| Compound | Case | Theory | Remark | Result |
|---|---|---|---|---|
| Co guest atoms at the symmetric (10-13)[1-210] tilt boundary of hcp Ru | on Ru sites, solute coverage 4.5 atoms/nm² | DFT (r2SCAN) | - | d_min(Co-Ru) 2.46 Å; closest Co-Co approach 2.70 Å; Q_Bader of solute Co 0.22 e; change in grain boundary normal expansion with respect to the clean boundary -0.08 Å |
| RuAl (CsCl structure) Σ3 (112)[1-10] STGB containing Co substituted for Ru | solute concentration per unit boundary area: 4.59 nm⁻² | DFT (r2SCAN) | the solute changed the boundary's structure | d_min(Co-Ru) 2.50 Å; d_min(Co-Al) 2.56 Å; Q_Bader of solute Co -0.28 e; change in grain boundary normal expansion with respect to the clean boundary -0.03 Å; moment on the Co solute atom 1.82 Bohr magnetons |